{"formula": "2H-WS2", "sg": "P63/mmc", "case": "N on S's site next to Nb on W's site, 2H polytype, at the measured lattice, charge 0, Cs symmetry", "xc": "RPBE", "average distance between the defect N atom and 2 neighboring W atoms [Å]": 2.000}